Computed values

According to B3LYP-D4/C-PCM with no outer waters, the aqueous [Co(OH)2(H2O)4]⁺ ion (octahedral, singlet) has a harmonic frequency of the highest-energy normal mode of 3793 cm^-1.
At the rev-vdW-DF2 level, Zr(N(CH3)2)4 adsorbed on Si-terminated ZrSi2(021) (axes c < a < b) shows a change in zero-point energy upon adsorption of 0.16 eV, a net atoms-in-molecules (AIM) charge of the adsorbate of -0.52 e, a work function change upon adsorption at one adsorbate per 1.53 nm² of -1.34 eV and a highest harmonic wavenumber of the adsorbate of 3020 cm^-1.